formula & symmetry & case & functional & remark & result \\
\hline
amorphous InGaO_x (In/Ga = 1/2) & - & H atom (neighbours Ga at 1.75 Å (which has 4 O), In at 1.98 Å (5 O); nearest O at 2.52 and 2.54 Å) at an O vacancy holding two H (charge +2; as one H on metal and a hydroxyl; the missing O was bonded to 1 In and 2 Ga; nearest metals Ga at 1.9 Å, In at 2.2 Å, Ga at 2.5 Å, Ga at 2.8 Å and Ga at 3.6 Å) & LAK on r²SCAN geometries & such values missed their lab check, which had only other elements; a learned potential made the glass & C_Q(²H) 0.053 MHz; asymmetry parameter η of the electric field gradient tensor 0.26 \\
Hf$_{0.5}$Zr$_{0.5}$O$_2$ + 12.5 at.% Ho (cation basis), orthorhombic Pbca, antipolar, with 3.12% of O sites empty to balance the dopant charge & - & stress-free, Hf$_{14}$Zr$_{14}$Ho$_4$O$_{62}$ SQS supercell, one configuration & LDA & not checked against measurements & shortest pseudocubic lattice parameter 5.018 Å; intermediate pseudo-cubic cell parameter 5.075 Å; long-axis lattice parameter of the pseudocubic cell 5.202 Å \\
zinc-blende SiGe & F-43m & B on Si's site next to interstitial F, an ordered alloy, charge -1, spin 1/2, about C3v symmetry, nucleus: Ge with 4 Si at 2.39 to 2.40 Å, 3.32 Å from the atom with the most spin, mean of 3 alike & HSE06 & this charge is never the stable one; probably depends on the cell's size; the isotropic part lacks core polarization & isotropic ⁷³Ge hyperfine constant -17.2 MHz; b(⁷³Ge) (hyperfine tensor with A∥ = a + 2b) 0.34 MHz \\
the aqueous cleavage of the B-N bond of B(NH2)(OH)-NHB(NH2)2 (a cluster model of boron nitride) by HF & - & 3 further explicit waters, etchant at 1 mol/L, associative path & LC-ωPBE-D3(BJ)/SMD//B3LYP-D4 & this method missed its lab check; in ωB97M-V/SMD it lies below a neighboring minimum, so is no barrier from that side & ΔG of TS2 vs. separated reactants (H transfer, 25 °C) 3.5 kJ/mol; Gibbs free energy change at 25 °C from the isolated reactants to the third transition state (transfer of hydrogen) 3.1 kJ/mol \\